Computed values

[HSE06] rhombohedral Na4In3GaS8 (R-3m, #166): computed energy band gap = 2.37 eV
[GW (G0W0 from r2SCAN)] hexagonal Ba3Ta6Si4O26 (P-62m, #189): computed energy band gap = 5.20 eV
[HSE06] Ca4PNBr2 (P2/m): computed energy band gap = 2.16 eV
[HSE06] Cs4(O2)3 (P1): computed energy band gap = 0.00 eV